Calculated properties

Ca4SbPO in I4mm was studied in r2SCAN+rVV10, where its magnetic moment per atom equals 0.00 μB per atom.
KMnBr$_2$Cl$_2$ in R3 was studied in DFT-PBE, where its calculated minimum direct band gap equals 0.67 eV.
Within r2SCAN+D4, PClF$_2$ in P2$_1$/c is found to have a theoretical density of 2.17 g/cm^3 and a ΔE vs. competing phases of 39 meV/atom.
Within r2SCAN+rVV10, Ne (neon) in Fm-3m is found to have a volume of 16.3 Å³/atom.
Within optB88-vdW, Pt$_2$HfTe$_2$ in R-3m is found to have a formation enthalpy of -0.56 eV per atom.
LiZrRuH$_6$ in F-43m was studied in DFT-r2SCAN, where its volume equals 7.9 Å³/atom.
Within r2SCAN+U linear response, Monte Carlo, Cs3Co2Fe3O10 in C2 (transition: Néel) is found to have a linear-response Néel temperature T$_N$ of 1225 K.
Na$_2$MgPdH$_4$ in P4/mmm was studied in r2SCANh, where its magnetic moment per atom equals 0.00 μB per atom.
Within r2SCAN+U+rVV10, Mn4AsBr5 in Cm is found to have a theoretical density of 3.84 g/cm^3 and a ΔE vs. competing phases of 46 meV/atom.
Within DFT-r2SCAN, Li$_2$Cu$_2$TeO$_6$ in C2/m is found to have a formation enthalpy of -1.33 eV per atom.
Na$_3$BSe$_3$ in P6$_3$/m was studied in DFT-HSE06, where its calculated E$_g$ equals 3.35 eV.
Within r2SCAN fit to orders, Cs$_2$Co$_3$S$_4$ in Ibam (transition: Néel) is found to have a θ$_{CW}$ (fit to energies of magnetic configurations) of -920 K.
Within DFT-r2SCAN, Ti$_2$RuOs$_3$Ge$_2$ in Cmmm is found to have a volume of 14.0 Å³/atom.
Ti$_2$Ni$_4$Al$_3$ in R-3m was studied in DFT-PBE, where its volume equals 13.7 Å³/atom.
Within DFT-r2SCAN, KHgCd in Pmna is found to have a formation enthalpy of -0.19 eV per atom.
Within DFT-r2SCAN, La5Pb3Sb in P63/mcm is found to have a formation enthalpy of -0.92 eV per atom.